Computed values

With DFT-r2SCAN, we obtain for a (110)-oriented surface of monoclinic RhZrSc4 [#12] (thickness t = 6.3 Å) an avg. NN distance r_NN of 2.644 Å, a distance between the top and bottom atomic planes of the slab of 5.562 Å and a shortest interatomic distance d_min of 2.525 Å.

Calculations on a (100)-oriented surface of orthorhombic GaNi2Y2 [#71] (thickness t = 6.2 Å) with DFT-r2SCAN yield an avg. NN distance r_NN of 2.531 Å, a distance between the top and bottom atomic planes of the slab of 4.244 Å and a shortest interatomic distance d_min of 2.312 Å.